Calculated properties

| formula | case | method | remark | result |
|---|---|---|---|---|
| cubic BN (F-43m) containing 5.3×10²¹ cm⁻³ substitutional Mg on B sites (6.25% site fraction) | periodically repeated neutral dopants, lattice constants fixed at the undoped r2SCAN values, no SOC | HSE06 on r²SCAN geometries | this method missed its lab check | optical effective mass (undoped host with as many holes in rigid bands) 0.738 m_e; unscreened plasma energy (undoped host with as many holes in rigid bands) 3.15 eV |
| cubic BN (F-43m) with Si on 1.56% of the B sites (1.3×10²¹ cm⁻³) | periodic array of neutral dopants, at the undoped r2SCAN lattice, no spin-orbit coupling | DFT-r2SCAN | the same calculation in HSE06 missed its lab check | optical effective mass (undoped host with as many electrons in rigid bands) 0.417 m_e; unscreened plasma energy (undoped host with as many electrons in rigid bands) 2.10 eV |
| F-substituted α-Ga₂O₃ (R-3c) ([F] = 1.3×10²¹ cm⁻³, 2.08% of O sites) | periodically repeated neutral dopants, lattice constants fixed at the undoped r2SCAN values, no SOC | LAK on r²SCAN geometries | the same calculation in HSE06 missed its lab check | optical effective mass (undoped host with as many electrons in rigid bands) 0.438 m_e; unscreened plasma energy (undoped host with as many electrons in rigid bands) 2.02 eV |
| AlP (space group F-43m) doped with 7.6×10²⁰ cm⁻³ Te occupying 3.12% of the P sublattice | periodically repeated neutral dopants, lattice constants fixed at the undoped r2SCAN values, no SOC | HSE06 on r²SCAN geometries | this method missed its lab check | optical effective mass (undoped host with as many electrons in rigid bands) 0.408 m_e; unscreened plasma energy (undoped host with as many electrons in rigid bands) 1.60 eV |
| cubic SrTiO₃ (Pm-3m) containing 2.1×10²¹ cm⁻³ substitutional W on Ti sites (12.5% site fraction) | periodically repeated neutral dopants, lattice constants fixed at the undoped r2SCAN values, no SOC | LAK on r²SCAN geometries | the same calculation in HSE06 missed its lab check | optical effective mass (undoped host with as many electrons in rigid bands) 0.891 m_e; unscreened plasma energy (undoped host with as many electrons in rigid bands) 2.55 eV |
| Ga-doped Si₃Ge (P-4m2, 0.694% of Si sites substituted, 2.5×10²⁰ cm⁻³) | ordered alloy host, neutral dopants in a periodic supercell, site with 2 Si and 2 Ge neighbors, lattice fixed at undoped r2SCAN values, C2v site, without spin-orbit coupling | LAK on r²SCAN geometries | the same calculation in HSE06 missed its lab check; another form is close in energy, and other methods may prefer it | optical effective mass (undoped host with as many holes in rigid bands) 0.331 m_e; unscreened plasma energy (undoped host with as many holes in rigid bands) 1.02 eV |
| AlAs (F-43m) with 6.25% of the As atoms replaced by C (1.4×10²¹ cm⁻³) | periodically repeated neutral dopants, lattice constants fixed at the undoped r2SCAN values, no SOC | HSE06 on r²SCAN geometries | this method missed its lab check | optical effective mass (undoped host with as many holes in rigid bands) 0.554 m_e; unscreened plasma energy (undoped host with as many holes in rigid bands) 1.84 eV |
| Mo-site-doped 2H-MoS₂ (P63/mmc) with an atomic ratio V/(Mo + V) of 3.12% (5.8×10²⁰ cm⁻³) | layered bulk, periodic dopants (q = 0), undoped r2SCAN+rVV10 cell, w/o SOC | TASK on r²SCAN+rVV10 geometries | the same calculation in HSE06 missed its lab check | optical effective mass (undoped host with as many holes in jellium) 0.813 m_e; unscreened plasma energy (undoped host with as many holes in jellium) 0.989 eV |
| BAs (F-43m) with 3.12% of the B atoms replaced by Sn (1.1×10²¹ cm⁻³) | periodically repeated neutral dopants, lattice constants fixed at the undoped r2SCAN values, no SOC | HSE06 on r²SCAN geometries | this method missed its lab check | optical effective mass (undoped host with as many electrons in rigid bands) 0.368 m_e; unscreened plasma energy (undoped host with as many electrons in rigid bands) 2.07 eV |
| Cd-doped InAlP₂ (P-4m2, 6.25% of Al sites substituted, 6.8×10²⁰ cm⁻³) | atomically ordered alloy, neutral dopants on a regular lattice, r2SCAN cell of the dopant-free crystal, SOC off | HSE06 on r²SCAN geometries | this method missed its lab check | optical effective mass (undoped host with as many holes in rigid bands) 0.637 m_e; unscreened plasma energy (undoped host with as many holes in rigid bands) 1.21 eV |
| S-site-doped 2H-WS₂ (P63/mmc) with an atomic ratio Sb/(S + Sb) of 1% (3.7×10²⁰ cm⁻³) | layered bulk, periodic dopants (q = 0), undoped r2SCAN+rVV10 cell, w/o SOC | LAK on r²SCAN+rVV10 geometries | the same calculation in HSE06 missed its lab check | optical effective mass (undoped host with as many holes in rigid bands) 0.692 m_e; unscreened plasma energy (undoped host with as many holes in rigid bands) 0.856 eV |
| BAs (F-43m) with 6.25% of the B atoms replaced by Sn (2.3×10²¹ cm⁻³) | periodically repeated neutral dopants, lattice constants fixed at the undoped r2SCAN values, no SOC | HSE06 on r²SCAN geometries | this method missed its lab check | optical effective mass (undoped host with as many electrons in rigid bands) 0.392 m_e; unscreened plasma energy (undoped host with as many electrons in rigid bands) 2.83 eV |
| GaP (space group F-43m) doped with 7.7×10²⁰ cm⁻³ Se occupying 3.12% of the P sublattice | periodically repeated neutral dopants, lattice constants fixed at the undoped r2SCAN values, no SOC | TASK on r²SCAN geometries | the same calculation in HSE06 missed its lab check | optical effective mass (undoped host with as many electrons in rigid bands) 0.402 m_e; unscreened plasma energy (undoped host with as many electrons in rigid bands) 1.63 eV |
| antimony-doped 2H-MoSe₂ (P63/mmc) at a doping concentration of 2.0×10²¹ cm⁻³ (6.25% of Se sites) | layered bulk, periodic dopants (q = 0), undoped r2SCAN+rVV10 cell, w/o SOC | r²SCAN on r²SCAN+rVV10 geometries | the same calculation in HSE06 missed its lab check; the sampled k-points may miss some valleys | optical effective mass (undoped host with as many holes in jellium) 1.07 m_e; unscreened plasma energy (undoped host with as many holes in jellium) 1.61 eV |
| InAlP₂:Zn (P-4m2, 12.5% of Al sites, [Zn] = 1.4×10²¹ cm⁻³) | atomically ordered alloy, neutral dopants on a regular lattice, r2SCAN cell of the dopant-free crystal, SOC off | TASK on r²SCAN geometries | the same calculation in HSE06 missed its lab check | optical effective mass (undoped host with as many holes in jellium) 0.684 m_e; unscreened plasma energy (undoped host with as many holes in jellium) 1.66 eV |
| BAs (F-43m) with 3.12% of the As atoms replaced by Ge (1.1×10²¹ cm⁻³) | periodically repeated neutral dopants, lattice constants fixed at the undoped r2SCAN values, no SOC | HSE06 on r²SCAN geometries | this method missed its lab check | optical effective mass (undoped host with as many holes in rigid bands) 0.352 m_e; unscreened plasma energy (undoped host with as many holes in rigid bands) 2.11 eV |
| GaP (space group F-43m) doped with 7.7×10²⁰ cm⁻³ Te occupying 3.12% of the P sublattice | periodically repeated neutral dopants, lattice constants fixed at the undoped r2SCAN values, no SOC | LAK on r²SCAN geometries | the same calculation in HSE06 missed its lab check; the sampled k-points may miss some valleys | optical effective mass (undoped host with as many electrons in jellium) 0.443 m_e; unscreened plasma energy (undoped host with as many electrons in jellium) 1.55 eV |
| BP (space group F-43m) doped with 6.7×10²⁰ cm⁻³ Sn occupying 1.56% of the B sublattice | periodically repeated neutral dopants, lattice constants fixed at the undoped r2SCAN values, no SOC | TASK on r²SCAN geometries | the same calculation in HSE06 missed its lab check | optical effective mass (undoped host with as many electrons in rigid bands) 0.352 m_e; unscreened plasma energy (undoped host with as many electrons in rigid bands) 1.62 eV |